Calculated properties

Task: estimate the RPBE//rev-vdW-DF2 result for the reaction MoO2Cl2* + B* → MoO2Cl* + BCl* on the Mo(321) surface (remark: this method puts whole depositions too far uphill).
Answer: reaction energy relative to isolated adsorbed species, without coadsorbate interactions 0.07 eV

Task: estimate the optB88-vdW//rev-vdW-DF2 result for the surface reaction CH3C(CH3)OH_ads → CH3C(CH3)O_ads + H_ads on single-crystal Ir(111) (remark: not checked against measurements).
Answer: reaction energy relative to isolated adsorbed species, without coadsorbate interactions -0.04 eV